Calculations on the reaction OH* + MeSO3H → O3SMe* + H2O (surface group's replacement) on silanol-terminated SiO₂(101) in the α-cristobalite structure, αOH = 4.9 OH/nm² (single silanols only) (lateral cell area of 1.63 nm²) with RPBE//r2SCAN+rVV10 (remark: not checked against measurements) yield an activation barrier (from the adsorbed state) of 1.31 eV, a transition-state energy (relative to the separated reactants) of 0.83 eV and a reverse barrier (from the adsorbed products) of 0.99 eV.